Calculated properties

DFT-r2SCAN run on TmCuAgIn [F-43m], neutral vacancy on the Cu sublattice (VCu), Cu-rich finished: defect formation enthalpy ΔHf = 0.38 eV
DFT-r2SCAN run on Cd2SiO4 [Pnma], neutral vacancy on the O sublattice (VO), O-rich finished: defect formation enthalpy ΔHf = 4.77 eV
DFT-r2SCAN run on Ba8Nb7O24 [P3m1], neutral vacancy on the O sublattice (VO), O-rich finished: defect formation enthalpy ΔHf = 4.86 eV
r²SCAN+U run on CaMnSnO4 [Pmc2_1], neutral vacancy on the O sublattice (VO), O-rich finished: defect formation enthalpy ΔHf = 3.90 eV
DFT-r2SCAN run on NaPd6Sn4 [P-6m2], neutral vacancy on the Sn sublattice (VSn), Sn-rich finished: defect formation enthalpy ΔHf = 1.72 eV
DFT-r2SCAN run on Cu3Au4In [I4/mmm], neutral Cu vacancy, Cu-rich finished: defect formation enthalpy ΔHf = 0.05 eV
DFT-r2SCAN run on Ba2CdP2 [Cmc21], neutral Cd vacancy, Cd-rich finished: defect formation enthalpy ΔHf = 2.25 eV
DFT-r2SCAN run on Cd2Ir2O7 [Fd-3m], neutral vacancy on the O sublattice (VO), O-rich finished: defect formation enthalpy ΔHf = 1.61 eV
DFT-r2SCAN run on HfNi2Ir [P4/mmm], neutral vacancy on the Ni sublattice (VNi), Ni-rich finished: defect formation enthalpy ΔHf = 1.88 eV
r²SCAN+rVV10 run on La2InTe [Cmcm], neutral vacancy on the Te sublattice (VTe), Te-rich finished: defect formation enthalpy ΔHf = 4.77 eV
DFT-r2SCAN run on ScMo2O6 [P2_1/c], neutral vacancy on the O sublattice (VO), O-rich finished: defect formation enthalpy ΔHf = 4.07 eV
r²SCAN+rVV10 run on YAgTe2 [P-42_1m], neutral vacancy on the Ag sublattice (VAg), Ag-rich finished: defect formation enthalpy ΔHf = 0.58 eV
r²SCAN+rVV10 run on Zn5Se4S [I-4], neutral Zn vacancy, Zn-rich finished: defect formation enthalpy ΔHf = 3.75 eV
DFT-r2SCAN run on GdFeO3-type SrRuO3, neutral vacancy on the O sublattice (VO), O-rich finished: defect formation enthalpy ΔHf = 3.99 eV
r²SCAN+rVV10 run on Au2InGa [P2_1/m], neutral vacancy on the Ga sublattice (VGa), Ga-rich finished: defect formation enthalpy ΔHf = 1.00 eV
r²SCAN+rVV10 run on In23Se28 [Cm], neutral In vacancy, In-rich finished: defect formation enthalpy ΔHf = 0.84 eV
DFT-r2SCAN run on CaSiSbP [I212121], neutral Si vacancy, Si-rich finished: defect formation enthalpy ΔHf = 1.27 eV
r²SCAN+rVV10 run on lorandite (TlAsS2), neutral vacancy on the As sublattice (VAs), As-rich finished: defect formation enthalpy ΔHf = 1.76 eV
r²SCAN+rVV10 run on AgZn2InTe4 [I-42m], neutral vacancy on the Ag sublattice (VAg), Ag-rich finished: defect formation enthalpy ΔHf = 0.59 eV
DFT-r2SCAN run on Y4TiN4 [R-3m], neutral vacancy on the N sublattice (VN), N-rich finished: defect formation enthalpy ΔHf = 3.28 eV
DFT-r2SCAN run on CdZn7Se8 [F-43m], neutral vacancy on the Zn sublattice (VZn), Zn-rich finished: defect formation enthalpy ΔHf = 3.70 eV
DFT-r2SCAN run on CdBeS2 [I-42d], neutral vacancy on the Cd sublattice (VCd), Cd-rich finished: defect formation enthalpy ΔHf = 4.09 eV
DFT-r2SCAN run on Fe11Co5 [P4/mmm], neutral Fe vacancy, Fe-rich finished: defect formation enthalpy ΔHf = 1.84 eV
r²SCANh run on CuZn2InSe4 [I-42m], neutral Se vacancy, Se-rich finished: defect formation enthalpy ΔHf = 3.02 eV